Computed values

| formula | system | functional | remark | Arrhenius activation energy for desorption of the gaseous product at 250 °C [eV] | log10 of the rate coefficient for desorption of the gaseous product in s⁻¹ at 250 °C |
|---|---|---|---|---|---|
| amorphous HfO2 film surface with an areal OH density of 6.7/nm² | reaction [C6H6N]* + GaCl3 → Cl* + [C6H6N]GaCl2 at a full inhibitor layer of aniline (bound by aniline + OH* → C6H6N* + H2O; 4.2 per nm²), surface cell area 1.19 nm², p = 10 Pa | transition-state theory on rev-vdW-DF2//r2SCAN+rVV10 | not checked against measurements; in the adsorbed product the ligand only bridges to the surface; one patch of a glass that a learned potential made; with estimated vibrations | 0.86 | 11.3 |
| amorphous SiO2 film surface with an areal OH density of 4.1/nm² | reaction O-H* + Ru(EtCp)2 → O-Ru(EtCp)* + EtCpH (Ru(EtCp)2 = bis(ethylcyclopentadienyl)ruthenium) at a full inhibitor layer of (dimethylamino)dimethyl(3,3,3-trifluoropropyl)silane (bound by SiMe2(C2H4CF3)(NMe2) + H* → SiC5H10F3* + C2H7N; 2.1 per nm²), less one molecule per cell,, surface cell area 1.45 nm², p = 10 Pa | transition-state theory on HSE06-D3(BJ)//r2SCAN+rVV10 | not checked against measurements; one patch of a glass that a learned potential made; the slab has a lower form; with estimated vibrations | 1.12 | 9.7 |